{"formula": "Ga4AlPSb4", "sg": "R3m, no. 160", "case": "Cd replacing Ga (Cd(Ga)) (site 3 of 4), sublattice concentration 1/12", "xc": "PET-OMAD-S (machine-learned potential)", "substitution energy [eV]": 0.72}